DFT results

crystal; space group; system; theory; remark; result
rhombohedral MgSc2O; R3m, rhombohedral; (11-20) face, film thickness 9.6 Å; DFT (LDA); -; electron work function 3.20 eV
Pt2Co3Rh5Ni6; Fmm2; -; DFT-r2SCAN; -; "density of states within about 0.4 eV of the Fermi energy 1.014 states/eV per atom; spin polarization near E_F -50.10 %; largest local magnetic moment (spin contribution) 2.187 Bohr magnetons; PtCo4Ni3–PtRh4Ni3 mixing energy (Pmm2 endmembers as reference) -3.537 meV atom⁻¹"
rhombohedral Sr2AsCl; R-3m, rhombohedral; -; GW (G0W0@r²SCAN); -; calculated band-gap energy 2.25 eV
CaCo6As4; P-6m2; Ni substituting for Co (11-fold site), 1 in 18; DFT-HSE06; doubtful: the cells may differ in a second way, such as a distortion that only some of them made, so their differences needn't come from the stated change; density of states within about 0.4 eV of the Fermi energy 0.389 states/eV per atom
tetragonal TiNb2; I4/mmm, tetragonal; (100) face, film thickness 11.4 Å; DFT-PBEsol; -; density of states within about 0.2 eV of the Fermi energy 1.212 states/eV per atom
monoclinic Pd8Au2Te; C2/m, monoclinic; -; DFT-r2SCAN; -; density of states within about 0.4 eV of the Fermi energy 0.795 states/eV per atom
Ba3SiO5; I4/mcm; Ni substituting for Si, 1 in 4; r²SCAN+rVV10; -; substitution energy 8.38 eV
triclinic Ta4VMoC4; P-1, triclinic; -; DFT-PBEsol; -; density of states within about 0.4 eV of the Fermi energy 0.562 states/eV per atom